Sn incorporated on the In sublattice in monoclinic Ag2In2Te3S (C2) was studied in r2SCAN+rVV10 with HSE06 band edges, where its emission width at 300 K (hole capture at charge 0) equals 0.29 eV. Mg incorporated on the Sc sublattice in rhombohedral ScI3 (R-3) was studied in r2SCAN+rVV10 with HSE06 band edges (remark: further charges may be stable), where its zero phonon line (electron capture at charge 0) equals 2.38 eV, its relaxation energy (electron capture at charge 0) equals 0.76 eV, its mean phonon energy (electron capture at charge 0) equals 18 meV, its lower bound on the Huang Rhys factor (electron capture at charge 0) equals 42.7, its classical barrier to nonradiative capture (electron capture at charge 0) equals 0.87 eV and its emission peak if radiative (electron capture at charge 0) equals 1.62 eV.